Calculated properties

## Nb substituting for one Al atom at a depth of 4.2 Å in Al/Ni-terminated NiAl(110)
r2SCAN+rVV10 on rescaled rev-vdW-DF2 geometries results
remark: the same calculation in rev-vdW-DF2 missed its lab check on pure metals
substitution energy (Nb taken from solid Nb, Al returned to solid Al): 1.65 eV

## Cu(100) slab with a single Zr-for-Cu substitution at 1.8 Å depth
RPBE on rescaled rev-vdW-DF2 geometries results
remark: the same calculation in rev-vdW-DF2 missed its lab check on pure metals
substitution energy (Zr taken from solid Zr, Cu returned to solid Cu): 0.17 eV
segregation energy (from the like site 5.4 Å deep, negative if this site is favored): -0.12 eV

## Br substituting for one Si atom at a depth of 1.9 Å in Co/Si-terminated CoSi2(110)
r2SCAN+rVV10 on rescaled rev-vdW-DF2 geometries results
remark: the same calculation in rev-vdW-DF2 missed its lab check on pure metals; metastable, as the impurity lies over 1 eV lower away from the site
substitution energy (Br taken from gaseous HBr minus ½ H2, Si returned to solid Si): 3.80 eV
segregation energy (from the like site 3.8 Å deep, negative if this site is favored): 0.10 eV

## Ta substituting for Ti in amorphous TiB2, mean across local environments, one per site
PBEsol on r2SCAN geometries results
remark: not checked against measurements; a learned potential made the glass
substitution energy (against bulk Ta and bulk Ti): 0.56 eV

## Ta(110) slab with a single Nb-for-Ta substitution at 4.6 Å depth
rev-vdW-DF2 results
remark: this method missed its lab check on pure metals
substitution energy (Nb taken from solid Nb, Ta returned to solid Ta): -0.01 eV

## As in place of one Ni atom 3.4 Å below the ferromagnetic Ni(100) surface
r2SCAN+rVV10 on rescaled rev-vdW-DF2 geometries results
remark: the same calculation in rev-vdW-DF2 missed its lab check on pure metals
substitution energy (As taken from gaseous AsH3 minus 3/2 H2, Ni returned to ferromagnetic solid Ni): -1.05 eV
segregation energy (from the like site 5.2 Å deep, negative if this site is favored): 0.03 eV

## Zr in place of one Ru atom in the top plane of the Ru(10-11) surface
BEEF-vdW on rescaled rev-vdW-DF2 geometries results
remark: the same calculation in rev-vdW-DF2 missed its lab check on pure metals
substitution energy (Zr taken from solid Zr, Ru returned to solid Ru): -1.70 eV
segregation energy (from the like site 4.4 Å deep, negative if this site is favored): -1.20 eV

## Ti substituting for Ta in amorphous Ta40W35Si25, mean across local environments, one per site
DFT (r2SCAN) results
remark: not checked against measurements; a learned potential made the glass; only 2 sites gave a value
substitution energy (against bulk Ti and bulk Ta): -0.44 eV

## single Ir-for-Si substitution in the terminating Si plane of NiSi2(111), Ir shifts off the site during geometry optimization
RPBE on rescaled rev-vdW-DF2 geometries results
remark: the same calculation in rev-vdW-DF2 missed its lab check on pure metals
substitution energy (Ir taken from solid Ir, Si returned to solid Si): 0.49 eV
segregation energy (from the like site 4.6 Å deep, negative if this site is favored): 0.61 eV

## substitutional Sc at the Pt site 1.0 Å below the Si-terminated PtSi(011) surface, axis convention b < a < c, Sc relaxes away from the substitutional site
BEEF-vdW on rescaled rev-vdW-DF2 geometries results
remark: the same calculation in rev-vdW-DF2 missed its lab check on pure metals
substitution energy (Sc taken from solid Sc, Pt returned to solid Pt): -0.04 eV
segregation energy (from the like site 4.0 Å deep, negative if this site is favored): -0.39 eV

## S substituting for one Co atom at a depth of 4.1 Å in Al/Co-terminated CoAl(110)
RPBE on rescaled rev-vdW-DF2 geometries results
remark: the same calculation in rev-vdW-DF2 missed its lab check on pure metals
substitution energy (S taken from gaseous H2S minus H2, Co returned to ferromagnetic solid Co): 3.15 eV

## V at an W site in a-W4N, mean across local environments, one per site
RPBE on r2SCAN geometries results
remark: not checked against measurements; a learned potential made the glass
substitution energy (against bulk V and bulk W): -0.58 eV

## single Rh-for-Si substitution in the terminating Si plane of NbSi2(10-12), Rh shifts off the site during geometry optimization
r2SCAN+rVV10 on rescaled rev-vdW-DF2 geometries results
remark: the same calculation in rev-vdW-DF2 missed its lab check on pure metals; metastable, as the impurity lies lower away from the site
substitution energy (Rh taken from solid Rh, Si returned to solid Si): 1.15 eV
segregation energy (from the like site 4.1 Å deep, negative if this site is favored): -0.33 eV

## single H_Si defect in the first atomic layer of TiSi(210) (Si/Ti termination), axes b < c < a, H sits at the side of the vacancy, whose formation is included
RPBE on rescaled rev-vdW-DF2 geometries results
remark: the same calculation in rev-vdW-DF2 missed its lab check on pure metals
substitution energy (H taken from gaseous ½ H2, Si returned to solid Si): 1.66 eV
segregation energy (from the like site 5.0 Å deep, negative if this site is favored): -0.21 eV

## W in place of one Ta atom 3.3 Å below the N-terminated ε-TaN(10-11) surface
r2SCAN+rVV10 on rescaled rev-vdW-DF2 geometries results
remark: the same calculation in rev-vdW-DF2 missed its lab check on pure metals
substitution energy (W taken from solid W, Ta returned to solid Ta): 1.58 eV

## Ir substituting for one Si atom at a depth of 3.3 Å in Ni/Si-terminated NiSi(010), axes chosen so that b < a < c
RPBE on rescaled rev-vdW-DF2 geometries results
remark: the same calculation in rev-vdW-DF2 missed its lab check on pure metals
substitution energy (Ir taken from solid Ir, Si returned to solid Si): 1.23 eV
segregation energy (from the like site 5.0 Å deep, negative if this site is favored): -0.96 eV